DFT results

r2SCAN+U shifted to the HSE06 gap predicts that NaCoAsO₄ in R3̄ has a direct-transition absorption onset at α = 1 × 10⁴ cm⁻¹ of 4.14 eV, a calculated onset energy in excess of the band gap E_g of 0.50 eV, a direct-transition absorption onset at α = 10 × 10⁴ cm⁻¹ of 5.53 eV, an absorption coefficient at 589 nm from direct transitions of 0.00 per μm and a η_max of an ideal 0.5 μm thick solar cell (direct transitions only) of 0.0 %.

r2SCAN meta-GGA predicts that La₅Ir₂Ag in I4/mcm has a magnetization M of 0.1 Bohr magnetons per atom.